According to PBEsol, an isolated Au atom on a MoS2 monolayer under 3% in-plane biaxial tensile strain (remark: the same calculation in r2SCAN+rVV10 missed its lab check on barriers) has an Ed (hopping, easiest direction) of 0.040 eV.
According to RPBE, a single adatom of W on Al(111) with one quarter of its top-layer sites taken by Ti (remark: not checked against measurements; the added element's arrangement is assumed) has an Ed (hopping, easiest direction) of 0.989 eV and an adatom–surface atom exchange barrier, Eex of 1.101 eV.
At the PBEsol level, one adsorbed Al atom on an Pt(100) substrate (remark: the same calculation in r2SCAN+rVV10 missed its lab check on barriers) shows an Ed (hopping, easiest direction) of 1.343 eV and an adatom–surface atom exchange barrier, Eex of 0.637 eV.
According to RPBE, a single C adatom on bare WC(0001), ending in W (remark: the same calculation in r2SCAN+rVV10 missed its lab check on barriers) has an Ed (hopping, easiest direction) of 0.622 eV.
At the PBEsol level, a single Os adatom on monolayer 1T-ZrS2 (remark: the same calculation in r2SCAN+rVV10 missed its lab check on barriers; assumes that the spin changes freely along the path) shows an Ed (hopping, easiest direction) of 0.722 eV.
According to RPBE, a single N adatom on Zr(0001) (remark: the same calculation in r2SCAN+rVV10 missed its lab check on barriers; the adatom is metastable, as it's lower once it enters or rearranges the surface; the program warned about an electronic state; the slab's magnetism may be an artefact) has an Ed (hopping, easiest direction) of 0.941 eV.
At the rev-vdW-DF2 level, an isolated Ir atom adsorbed on the basal plane of single-layer 1T-HfSe2 (remark: the same calculation in r2SCAN+rVV10 missed its lab check on barriers) shows an Ed (hopping, easiest direction) of 0.497 eV.
At the RPBE level, a Ta adatom on bare TaC(100) (remark: the same calculation in r2SCAN+rVV10 missed its lab check on barriers) shows an Ed (hopping, easiest direction) of 0.422 eV.